SCAN predicts that Hf3C2N (I4/mmm, tetragonal) (remark: doubtful: it includes the strain energy of another functional's geometry) has a formation energy of -1.5 eV/atom.

HSE gives W2SiGe (Cmmm, orthorhombic) (remark: doubtful: it includes the strain energy of another functional's geometry) a formation energy of 0.4 eV/atom.

AM05 gives CoNbSi (F-43m, cubic) a formation energy of -0.7 eV/atom.

LDA predicts that Ga2Cu2STe3 (C2, monoclinic) (remark: doubtful: it includes the strain energy of another functional's geometry) has a formation energy of -0.3 eV/atom.

r²SCAN gives LiTaOsSn (F-43m) a formation energy of -0.4 eV/atom.

GGA-PBEsol predicts that SnLi2STe2 (P3m1, trigonal) has a formation energy of -0.6 eV/atom.

AM05+SOC gives MgPt2Si (I4/mmm) (remark: doubtful: it includes the strain energy of another functional's geometry) a formation energy of -0.6 eV/atom.

optB88-vdW predicts that LiCuSc2Te4 (I-42m) has a formation energy of -0.9 eV/atom.

rev-vdW-DF2 gives IrTa (Cmcm, orthorhombic) a formation energy of -0.6 eV/atom.

HSE predicts that GaAl3S4Te2 (Cm, monoclinic) has a formation energy of -0.8 eV/atom.

SevenNet-l3i5 (machine-learned potential) predicts that Hg2OS (Cm, monoclinic) has a formation energy of -0.1 eV/atom.

r2SCAN+D3(BJ)+SOC predicts that SnZnAgNaS4 (I-4, tetragonal) has a formation energy of -0.8 eV/atom.

LDA gives AuSc2Mg (P4/mmm, tetragonal) a formation energy of -0.5 eV/atom.

PET-OMat-S+D3(BJ) (machine-learned potential) gives Sn2ZrS5Se (P3m1, trigonal) a formation energy of -0.9 eV/atom.

r²SCAN gives GaIn3Li4 (P4/mmm, tetragonal) a formation energy of -0.3 eV/atom.

PET-MAD-S 1.6 (machine-learned potential) gives AuZrBeLi (F-43m, cubic) a formation energy of -0.2 eV/atom.

r²SCAN predicts that ScGd3S (Pm-3m, cubic) has a formation energy of -0.7 eV/atom.

GGA-PBEsol predicts that Al2Ga3AsSb4 (Imm2, orthorhombic) has a formation energy of -0.1 eV/atom.

r2SCAN+D3(BJ)-ATM predicts that AgYO2 (C2/m, monoclinic) has a formation energy of -2.5 eV/atom.

LDA gives Ti2WZr (Fm-3m, cubic) a formation energy of 0.1 eV/atom.

TM predicts that Mg3MnSe2Te2 (R3m) (remark: not the ground state) has a formation energy of -0.8 eV/atom.

LDA gives MgCd2S2Te (P3m1, trigonal) a formation energy of -0.8 eV/atom.

PET-OMAD-S (machine-learned potential) predicts that Zr3HfCN3 (Pm-3m, cubic) has a formation energy of -1.7 eV/atom.

r²SCAN gives BeHgS2 (R3m) a formation energy of -0.6 eV/atom.